Computed values

| crystal | system | theory | remark | result |
|---|---|---|---|---|
| adlayer of Cp on Ni-terminated δ-Ni2Si(100) (axes b < a < c) | surface cell area 1.57 nm² | optB88-vdW//rev-vdW-DF2 | not checked against measurements | E_f per adsorbate at 4.5 nm⁻² (average, referenced to CH4(g) and H2(g)) 5.47 eV |
| OH(ads) on Rh(211) | surface cell area 1.07 nm² | RPBE//rev-vdW-DF2 | - | E_f per adsorbate at 15.9 nm⁻² (average, referenced to H2O(g) and H2(g)) 0.59 eV; E_f per adsorbate at 16.9 nm⁻² (average, referenced to H2O(g) and H2(g)) 0.65 eV |
| layer of surface-bound SiH3 on (010)-oriented NiSi with nickel–silicon termination (unit cell with b < a < c) | surface cell area 1.16 nm² | r2SCAN+rVV10//rev-vdW-DF2 | not checked against measurements; the surface itself rearranges; at best metastable in rev-vdW-DF2 | E_f per adsorbate at 8.7 nm⁻² (average, referenced to SiH4(g) and H2(g)) -0.45 eV |
| an adlayer of SiH on Si-terminated CoSi2(111) | 1.12 nm² cell | r2SCAN+rVV10//rev-vdW-DF2 | not checked against measurements | E_f per adsorbate at 10.8 nm⁻² (average, referenced to SiH4(g) and H2(g)) -0.56 eV; E_f per adsorbate at 13.5 nm⁻² (average, referenced to SiH4(g) and H2(g)) -0.26 eV |